First-principles data

According to r2SCAN, the (211) cubic Fr₃OI surface [Pm3̄m] has an ionization energy of 1.65 eV.
At the r2SCAN level, the (011̄2) trigonal HgNi₃O₄ surface [P3̄m1] shows an ionization energy of 4.64 eV.
At the r²SCAN+rVV10 level, the (010) orthorhombic CsTaSeS₂ surface [Cmc2₁] shows an ionization energy of 4.56 eV.
At the r2SCAN level, the (0001) surface of Ge6Sb [R-3m] shows an ionization energy of 4.67 eV.
At the r2SCAN level, the (102̄) monoclinic PtMoO₅ surface [P2₁/c] shows an ionization energy of 7.47 eV.
According to r2SCAN, the (112̄0) rhombohedral In₃SnGeBiAs₂ surface [R3m] has an ionization energy of 4.65 eV.
According to r2SCAN, the (110) cubic La₂Tc₂O₇ surface [Fd3̄m] has an ionization energy of 3.67 eV.
According to r²SCAN+D4, the (001) surface of As2Se3 [C2/m] has an ionization energy of 5.33 eV.
At the r²SCAN+rVV10 level, the (110) orthorhombic AgZn₂GaS₄ surface [Pmn2₁] shows an ionization energy of 6.15 eV.
According to r²SCAN+rVV10, the (0001) trigonal Tl₆Se₂S surface [P3̄] has an ionization energy of 4.47 eV.
At the r²SCAN+rVV10 level, the (0001) trigonal Sr₃Ag₂Hg₂P₄ surface [P3̄m1] shows an ionization energy of 4.24 eV.
According to r²SCAN+U, the (21̄1̄2) trigonal SrNiIrO₆ surface [P312] has an ionization energy of 6.06 eV.
According to r²SCAN+U, the (101̄0) wurtzite MnO surface [P6₃mc] has an ionization energy of 4.12 eV.
According to r²SCAN+rVV10, the (110) surface of SiO2 [I-43m] has an ionization energy of 7.38 eV. In experiments on SiO2 (amorphous), the ionisation energy is 9.4 eV.
At the r²SCAN+rVV10 level, the (100) surface of NO2 [P21/m] shows an ionization energy of 6.47 eV.
At the r2SCAN level, the (112) tetragonal NaTh₂AgSb₂O₂ surface [P4̄m2] shows an ionization energy of 3.76 eV.